DFT results

Within DFT-HSE06, B2PAs in Pmc21 (-1.2% biaxial strain in the (001) plane) is found to have a lowest zone-center optical phonon frequency (negative if imaginary) of 146.5 1/cm.